DFT results

Pb₃ZrTi₂O₉ (P4mm) by PBEsol => theoretical widest gap near the Fermi level 1.593 eV, theoretical gap between filled and empty levels 1.593 eV
YAlInN₃(112̄0) surface (P3m1), film thickness 9.7 Å by PBEsol => mean distance to the nearest neighbour 2.054 Å, distance between the film's outermost nuclei 8.701 Å, shortest distance between two atoms 1.872 Å
GeSi₂N₄ (Pm) by HSE06 => theoretical widest gap near the Fermi level 5.254 eV, theoretical gap between filled and empty levels 5.254 eV
CuAlSi₂N₄ (I4̄), lead atom occupying an aluminum lattice site, 1 out of 4 by PBE => substitution energy 6.28 eV
C11b Ti₂Pd(110) surface, film thickness 8.8 Å by LDA (remark: doubtful: it includes the strain energy of another functional's geometry) => surface energy 2.39 J/m²
In₃GaTeSe₃ (P3m1), arsenic atom occupying a tellurium lattice site, 1 out of 4 by rev-vdW-DF2 (remark: doubtful) => net spin moment of the cell 0.002 μB, largest spin moment on one atom 0.000 μB
ilmenite cadmium metastannate(0001) surface (R3̄), film thickness 14.8 Å by PBE => ionization potential 6.17 eV
wurtzite MgSe (P63mc), (11-20) surface, 6.3 Å film by r2SCAN => surface energy 0.54 J/m²